First-principles data

Q: What does PBEsol ΔSCF on r²SCAN+rVV10 geometries give for a C atom (in C7H9O2Si; bonded to H and 2 C; one of 5 alike) of the adsorbed product of the step O-SiPh(OMe)2* + H2O → O-SiPh(OH)(OMe)* + MeOH (earlier: SiPh(OMe)3 binds at O-H and loses OMe as MeOH) on amorphous SiO₂ with 4.1 OH groups/nm² (coverage 0.69 per nm²) (remark: its lab check passed, but had no case like this; one small patch, and a learned potential made the glass; the surface is metastable, as it has a lower form; the product may have lower forms)?
A: The C 1s binding energy (referenced to the vacuum level of the adsorbate-free surface, calibrated to one measured line) is 289.80 eV.